DFT results

## α-cristobalite SiO2(101) slab with single (Q3) silanols at a coverage of 4.9 nm⁻², C atom (in a molecule with no bond to the surface; bonded to 3 H and N; one of 6 alike) of intact adsorbed SiH(NMe2)3, coverage 0.61 × 10¹⁴ cm⁻²
r²SCAN ΔSCF on r²SCAN+rVV10 geometries results
remark: not checked against measurements
C 1s core-electron binding energy shift (ΔCEBE) from C attached to 3 H and one N in gaseous (Me2N)3SiH: -0.28 eV